r²SCAN gives Re at the Cu/β-Si3N4 coincidence phase boundary, (111) plane of Cu against (0001) plane of β-Si3N4 (optimal segregation site, A = 0.50 nm² per solute, coincidence lattice of 9:1 surface meshes, azimuthal rotation 0°, Si3N4 strained by -0.3% and -0.3%) (remark: an idealized interface, with no sites tried inside the Si3N4) a distance from the Re solute to the nearest N atom of 1.99 Å, a distance from the Re solute to the nearest Cu atom of 2.47 Å, a distance from the Re solute to the nearest Si atom of 2.51 Å, a Bader partial charge of the Re impurity atom of 0.25 e, a local magnetic moment of the Re solute from Hirshfeld analysis of 0.79 μB and a site volume of the Re solute from Voronoi tessellation of 12.5 Å^3.